| Crystal | Case | Method | Total net spin on boron atoms [electrons] | Total net spin on carbon atoms [electrons] | Total net spin on oxygen atoms [electrons] | Total net spin on silicon atoms [electrons] |
|---|---|---|---|---|---|---|
| alpha-quartz SiO₂ | B_Si–C_O pair, defect charge 0, electron spin 1/2, point symmetry ~C1 | HSE06 | 0.01 | 0.74 | 0.21 | 0.04 |